Simulation summary

[r2SCAN-D4/SMD//B3LYP-D4] Si-Ge bond breaking by F⁻(aq) in SiGe modeled as a Si(OH)F₂-GeH₃ cluster, explicit solvation by 3 further H2O, 1 mol dm⁻³ etchant, by an associative mechanism (remark: this method missed its lab check; ωB97M-V's barriers for Ge and SiGe are far above those from measured etch rates): Gibbs free energy of activation ΔG‡ at 25 °C for the greatest climb from the reactants or any previously reached minimum = 47.1 kJ/mol, log10 of the per-bond transition state theory rate in s⁻¹ at 25 °C in 1 M etchant = 4.5
[r2SCAN-D4/SMD//B3LYP-D4] Si-Ge bond breaking by F⁻(aq) in SiGe modeled as a Si(SiH₃)₂(OH)-GeH₃ cluster, explicit solvation by 3 further H2O, 1 mol dm⁻³ etchant, by an associative mechanism (remark: this method missed its lab check; a lower path may exist; ωB97M-V's barriers for Ge and SiGe are far above those from measured etch rates): Gibbs free energy of activation ΔG‡ at 25 °C for the greatest climb from the reactants or any previously reached minimum = 46.4 kJ/mol, log10 of the per-bond transition state theory rate in s⁻¹ at 25 °C in 1 M etchant = 4.7
[PBE0-D3(BJ)/SMD//B3LYP-D4] Si–O bond cleavage in Si(OH)₃-OSiH₃ (a cluster model of SiO₂) by H₃PO₄ in aqueous solution, explicit solvation by 6 further H2O, 1 mol dm⁻³ etchant, by an associative mechanism (remark: this method missed its lab check): Gibbs free energy of activation ΔG‡ at 25 °C for the greatest climb from the reactants or any previously reached minimum = 72.2 kJ/mol, log10 of the per-bond transition state theory rate in s⁻¹ at 25 °C in 1 M etchant = 0.1
[PBE0-D3(BJ)/SMD//B3LYP-D4] solution-phase Si-Si bond oxidation of Si(SiH₃)₂F-SiH₃ (Si cluster model, oxidizer: H₂SO₅, solvent: water), 3 extra explicit H2O, preassociated etchant at 1 mol/L, multistep oxidation (remark: this method missed its lab check): Gibbs free energy of activation ΔG‡ at 25 °C for the greatest climb from the reactants or any previously reached minimum = 98.4 kJ/mol, decadic logarithm of the Eyring–Polanyi rate per bond in s⁻¹ at 25 °C with the pre-formed etchant complex at 1 mol dm⁻³ = -4.5
[PBE0-D3(BJ)/SMD//B3LYP-D4] HF₂⁻-mediated Mo–O bond breaking with NH₄⁺ participation in the MoO₃ model compound MoO₂(OH)-OMoO₂OH in water, via initial addition of the incoming ligand to the metal, 1 M etchant as a preformed complex, 3 added explicit waters (remark: this method missed its lab check; a lower path may exist; the metal has fewer neighbors than in many solids, so may react far more easily than its film; the metal may hold too few waters; ωB97M-V's barriers on metals are below measured ones; forms with a further bridge, which can be much lower, were left out): Gibbs free energy of activation ΔG‡ at 25 °C for the greatest climb from the reactants or any previously reached minimum = 29.4 kJ/mol, decadic logarithm of the Eyring–Polanyi rate per bond in s⁻¹ at 25 °C with the pre-formed etchant complex at 1 mol dm⁻³ = 7.6
[ωB97M-V/C-PCM//B3LYP-D4] Si–Ge bond oxidation in Si(OH)₃-Ge(GeH₃)₃ (SiGe model cluster) by aqueous HO₂⁻, stepwise oxidation mechanism, 3 additional explicit waters, etchant concentration 1 mol/L (remark: this method missed its lab check; a structure keeps a stray imaginary mode; ωB97M-V's barriers for Ge and SiGe are far above those from measured etch rates): Gibbs free energy of activation ΔG‡ at 25 °C for the greatest climb from the reactants or any previously reached minimum = 33.6 kJ/mol, log10 of the per-bond transition state theory rate in s⁻¹ at 25 °C in 1 M etchant = 6.9
[r2SCAN-D4/SMD//B3LYP-D4] cleavage of the Si–H bond in Si(SiH₃)F₂-H (Si cluster model) by aqueous NH₂O⁻, with 3 extra explicit water molecules and 1 M etchant, via an associative route other than the lowest route identified (remark: this method missed its lab check; rough, as a constrained structure stands in for a saddle): Gibbs free energy of activation ΔG‡ at 25 °C for the greatest climb from the reactants or any previously reached minimum = 39.8 kJ/mol
[LC-ωPBE-D3(BJ)/SMD//B3LYP-D4] Si-N cleavage reaction in silicon nitride wet etching by aqueous OH⁻ (model cluster SiF₃-NHSiF₃), with 3 extra explicit water molecules and 1 M etchant, via an associative route other than the lowest route identified (remark: this method missed its lab check; ωB97M-V's Si-N barriers are far below those from measured etch rates): Gibbs free energy of activation ΔG‡ at 25 °C for the greatest climb from the reactants or any previously reached minimum = 80.3 kJ/mol
[ωB97M-V/C-PCM//B3LYP-D4] oxidation of the In–P bond in the InP cluster model In(OH)₂(H₂O)-PH₂ by H₂O₂ in aqueous solution, stepwise oxidation mechanism, 4 additional explicit waters, etchant concentration 1 mol/L (remark: this method missed its lab check; B3LYP-D4 and ωB97M-V disagree, so the saddle may be misplaced; probably too high, as this functional overestimates saddles with a long O-O bond; the metal has fewer neighbors than in many solids, so may react far more easily than its film; the metal may hold too few waters; ωB97M-V's barriers on metals are below measured ones): Gibbs free energy of activation ΔG‡ at 25 °C for the greatest climb from the reactants or any previously reached minimum = 121.8 kJ/mol, log10 of the per-bond transition state theory rate in s⁻¹ at 25 °C in 1 M etchant = -8.5
[LC-ωPBE-D3(BJ)/SMD//B3LYP-D4] Si–Si cleavage through NH₃-assisted water attack on Si(SiH₃)₃-SiH₃ (a molecular model of silicon) in aqueous solution, with 3 extra explicit water molecules and 1 M etchant, via an associative route other than the lowest route identified (remark: this method missed its lab check): Gibbs free energy of activation ΔG‡ at 25 °C for the greatest climb from the reactants or any previously reached minimum = 124.6 kJ/mol
[r2SCAN-D4/SMD//B3LYP-D4] Si(OSiH₃)₂(OH)–CH₃ + NH₂O⁻(aq) (Si–C cleavage, low-k SiCOH cluster model), with 3 extra explicit water molecules and 1 M etchant, via an associative route other than the lowest route identified (remark: this method missed its lab check): Gibbs free energy of activation ΔG‡ at 25 °C for the greatest climb from the reactants or any previously reached minimum = 150.1 kJ/mol
[ωB97M-V/C-PCM//B3LYP-D4] Ge–Si bond oxidation in GeH(SiH₃)(OH)-SiH₃ (SiGe model cluster) by aqueous HO₂⁻, stepwise oxidation mechanism, 3 additional explicit waters, etchant concentration 1 mol/L (remark: this method missed its lab check; ωB97M-V's barriers for Ge and SiGe are far above those from measured etch rates): free energy of activation ΔG_act (25 °C, max. rise from reactants or any prior minimum, even off-path) = 39.2 kJ/mol, log10 of the per-bond transition state theory rate in s⁻¹ at 25 °C in 1 M etchant = 5.9